Computed values

PBEsol on r2SCAN+rVV10 geometries gives a Pca2_1 Hf0.5Zr0.5O2 (001) slab in vacuum (4 cation layers) (polar along c, Hf and Zr ordered in alternate layers, after adsorption of 2 H2O on each face of the 26 Å² cell) (remark: the same calculation in r2SCAN+rVV10 missed its lab check; includes the effect of the field from its faces' net charge; it may have no barrier to the lower form; rough, as the bare film leaves this phase; only metastable) a binding energy per adsorbed H2O relative to the pristine film (negative for favorable binding) of -1.238 eV.
LDA on r2SCAN+rVV10 geometries gives a Pca2_1 HfO2 (011) slab in vacuum (8 cation layers) (polar axis ∥ c, 1 × (O → N at the P+ surface, O → F at the P− surface)/37 Å²) (remark: not checked against measurements; the bare film is only metastable) an energy change from the bare film (per pair of charges put on the faces, taking up HF and NH3 and giving off H2O, negative if favorable) of -0.065 eV.
PBEsol on r2SCAN+rVV10 geometries gives a Pca2_1 ZrO2 (001) slab in vacuum (6 cation layers) (polar c axis, 2 H2O adsorbed on each surface per 27 Å² cell, surfaces labeled by the as-cut polarization) (remark: the same calculation in r2SCAN+rVV10 missed its lab check; the film left that phase as it relaxed, and what it became depends on the search; rough, as the bare film leaves this phase) a binding energy per adsorbed H2O relative to the pristine film (negative for favorable binding) of -1.358 eV.